Simulation summary

Ru$_{2}$Sc$_{3}$Si$_{3}$ [Cmcm, orthorhombic] by r²SCAN => resistivity times mean free path along worst axis 56.1 ×10⁻¹⁶ Ω m²
InRh$_{4}$Sr$_{2}$Sb$_{3}$ [P$\bar{4}$m2, tetragonal] by r²SCAN => resistivity times mean free path along worst axis 24.4 ×10⁻¹⁶ Ω m², spin polarisation of current 11 %
In$_{5}$Au$_{3}$Mg [C2/c, monoclinic] by r²SCAN => resistivity times mean free path along worst axis 15.3 ×10⁻¹⁶ Ω m²
Y$_{3}$NS$_{2}$ [Immm, orthorhombic] by r²SCAN => resistivity times mean free path along worst axis 21.0 ×10⁻¹⁶ Ω m²
CaAu6Zn6 [Immm] by r²SCAN => resistivity times mean free path along worst axis 14.8 ×10⁻¹⁶ Ω m²
GaIn$_{3}$Ca$_{2}$ [P3m1, trigonal] by r²SCAN => resistivity times mean free path along worst axis 141 ×10⁻¹⁶ Ω m²
Al$_{5}$InLa$_{2}$ [Amm2, orthorhombic] by r²SCAN => resistivity times mean free path along worst axis 41.2 ×10⁻¹⁶ Ω m²
SrBa$_{2}$ [Immm, orthorhombic] by r²SCAN => resistivity times mean free path along worst axis 55.0 ×10⁻¹⁶ Ω m², spin polarisation of current 38 %
Zn$_{3}$Au$_{2}$Ag$_{8}$ [P$\bar{1}$, triclinic] by r²SCAN => resistivity times mean free path along worst axis 13.5 ×10⁻¹⁶ Ω m²
Ag2InTeSe4 [I-4m2] by r²SCAN => resistivity times mean free path along worst axis 125 ×10⁻¹⁶ Ω m²
Au$_{3}$Ag$_{4}$Pt$_{2}$ [P$\bar{1}$, triclinic] by r²SCAN => resistivity times mean free path along worst axis 12.8 ×10⁻¹⁶ Ω m²
Al$_{4}$GaAg$_{3}$ [Pmn2$_{1}$, orthorhombic] by r²SCAN => resistivity times mean free path along worst axis 16.0 ×10⁻¹⁶ Ω m²